Calculated properties

Y3Se4 (C2/m) was studied in r2SCAN+rVV10, where its ΔHf equals -2.14 eV per atom. Within r2SCAN+rVV10, Cs2HgAlBr6 (Fm-3m) is found to have a ΔHf of -1.39 eV per atom.